According to DFT-r2SCAN, the (1 1 0) face of tetragonal WCr4 (space group I4/m) (13.7 Å slab) has a work function of 3.87 eV.

According to HISS, the (10-10) surface of Ba2Mg6Sn3 (space group P-62m) (15.1 Å film) has a work function of 3.03 eV.

At the PET-MAD-S 1.6 (machine-learned potential) level, triclinic Pb6TeSe3Br4 (space group P1) shows a formation energy of -0.86 eV per atom.

According to DFT-r2SCAN, rock-salt NbC has a lattice constant a of 4.481 Å. Measurements on it find a = 4.47 Å (fcc, 298 K).